DFT results

| Crystal | Symmetry | Functional | Calculated band gap [eV] |
|---|---|---|---|
| CoCu₃Al₄ | P4/mmm | rMS-RPBEl | 0.00 |